Task: estimate the GGA-PBEsol result for monoclinic Ni4SiPd3 (space group No. 6) (spins antiparallel between neighbouring (010) planes).
Answer: average DOS within approximately ±0.2 eV of the Fermi level 1.300 states/eV per atom and ΔE relative to the ferromagnetic (FM) start 0.61 meV per Ni atom

Q: What does GGA-PBE give for tetragonal TiFeCoCu (space group No. 99)?
A: The E_f is -0.07 eV atom⁻¹.

Task: estimate the GFN1-xTB (tight binding) result for SiGe (space group P63/mmc).
Answer: volume per atom 18.6 Å3/atom

Q: What does GGA-PBE give for rhombohedral Na2V2O3S3 (space group No. 160)?
A: The volume per atom is 14.9 Å3/atom.

Task: estimate the GGA-PBE result for hexagonal lanthanum chloride (+2.4% equibiaxial strain in (0001)).
Answer: lattice strain Δd/d0 of the (0001) planes -2.007 %

Q: What does GGA-PBE give for trigonal ScGa2AlN4 (space group No. 156) (at 8 gigapascals)?
A: The a is 3.218 Å, the cell length c is 10.40 Å, the crystallographic density Dx is 4.762 g/cm³, the average nearest-neighbor distance ⟨dNN⟩ is 1.936 Å, the shortest Al–neighbor distance in the first coordination shell is 1.865 Å and the longest Al–X distance (X = first-shell neighbor) is 1.930 Å.

Q: What does DFT-LDA give for H2PbFe2As2O10 (space group C2/m) (no spin) (remark: doubtful: it includes the strain energy of another functional's geometry)?
A: The energy difference E − E(FM start) is 258.5 meV per Fe atom.

Q: What does GGA-PBE give for cubic TiNiSi (space group No. 216)?
A: The theoretical minimum direct energy gap is 1.320 eV.

Q: What does AM05 give for tetragonal KMgScN2 (space group No. 115)?
A: The volume per atom is 19.1 Å3/atom.

Q: What does GGA-PBE give for rhombohedral AuGaSe2 (space group No. 160)?
A: The lowest zone-center optical phonon frequency (negative if imaginary) is 34.09 cm^-1.

Task: estimate the r²SCAN result for RuIrO4 (space group Cmmm) (-2.25% biaxial strain in the (100) plane).
Answer: theoretical energy band gap 0.00 eV

Task: estimate the GGA-PBEsol result for rhombohedral Li8ZrO6 (space group No. 148) (at 9 gigapascals).
Answer: hole conductivity effective mass (directional harmonic mean) 1.523 m_e

Q: What does r2SCAN+D3(BJ) give for trigonal NbMoS3Se (space group No. 156) (at 1.5 gigapascals)?
A: The theoretical energy band gap is 0.00 eV.

Task: estimate the PBE0 result for tetragonal YScN2 (space group No. 123) (-0.8% strain applied along the [110] axis) (remark: doubtful: the step to a band edge, which was taken from another method's bands, may not hold here).
Answer: theoretical minimum direct energy gap 1.700 eV

Q: What does GGA-PBE give for orthorhombic ordered Hf0.75Ti0.25B (space group No. 65) (at 6 gigapascals)?
A: The average DOS within approximately ±0.2 eV of the Fermi level is 0.511 states/eV per atom.

Q: What does r²SCAN give for Ti4TaW3C4 (space group Cm) (+2% biaxial strain in the (001) plane)?
A: The volume per atom is 13.1 Å3/atom.

Task: estimate the SevenNet-l3i5 (machine-learned potential) result for In2Ga2P3Sb (space group Cm).
Answer: Voigt–Reuss–Hill shear modulus 30.54 GPa, Young's modulus (Voigt–Reuss–Hill average) 77.53 GPa, ν_VRH 0.269, Vickers hardness predicted by an empirical model 4.612 GPa, longitudinal sound velocity vl (polycrystalline) 4.527 km s⁻¹ and S-wave velocity of the polycrystalline material 2.544 km s⁻¹

Q: What does GGA-PBEsol give for rhombohedral KLiTa2O6 (space group No. 155)?
A: The me* is 0.48 m_e.

Q: What does PET-OMat-S (machine-learned potential) give for Ti4HCl (space group P2/m)?
A: The lowest zone-center optical phonon frequency (negative if imaginary) is -378.2 cm^-1.

Task: estimate the r2SCAN+rVV10 result for monoclinic V3S4 (trivanadium tetrasulfide) (space group No. 12) (NSP calculation) (remark: doubtful: it includes the strain energy of another functional's geometry).
Answer: energy relative to the solution obtained from ferromagnetic initial spins 224.2 meV per V atom

Q: What does HSE give for monoclinic In5N2As3 (space group No. 5)?
A: The theoretical energy band gap is 0.00 eV.

Task: estimate the GGA-PBE result for tetragonal SrBiNO2 (space group No. 140) (at 7.5 gigapascals).
Answer: theoretical energy band gap 0.00 eV

Task: estimate the GGA-PBE result for WTaSiN (space group Pmm2).
Answer: theoretical energy band gap 0.00 eV

Q: What does GGA-PBE give for tetragonal VFeNiB (space group No. 82)?
A: The net magnetic moment μ is 0.37 Bohr magnetons per atom.

Task: estimate the HSEsol result for tetragonal La2FeAlO6 (space group No. 123) (remark: doubtful).
Answer: highest spin moment of any atom 1.715 Bohr magnetons

Task: estimate the revPBE result for hexagonal Cu5Sn (space group No. 187).
Answer: average DOS within approximately ±0.2 eV of the Fermi level 0.324 states/eV per atom

Task: estimate the MACE-MPA-0 (machine-learned potential) result for triclinic SnSiGeO6 (space group No. 1).
Answer: volume per atom 15.3 Å3/atom

Task: estimate the DFT-LDA result for trigonal TiSn3S4Se4 (space group No. 156) (-0.75% equibiaxial strain in (0001)) (remark: doubtful: the gap is so narrow that the bands may be crossed or inverted).
Answer: theoretical energy band gap 0.03 eV

Q: What does DFT-LDA give for trigonal ordered SnS0.5Se1.5 (space group No. 156)?
A: The volume per atom is 24.1 Å3/atom.

Q: What does r²SCAN give for rhombohedral Ni3In2VO8 (space group No. 166)?
A: The highest spin moment of any atom is 1.650 Bohr magnetons.

Task: estimate the GGA-PBEsol result for TiNiCu2Al8 (space group P422) (+1.2% biaxial strain in the (110) plane).
Answer: lattice strain Δd/d0 of the (110) planes -1.318 %

Q: What does GGA-PBE give for c-boron nitride (+2% equibiaxial strain in (001))?
A: The lowest zone-center optical phonon frequency (negative if imaginary) is 979.4 cm^-1 and the ε∞ (isotropic average) is 4.645.
In experiments on unstrained BN (zincblende, F-43m), the electronic permittivity is 4.5.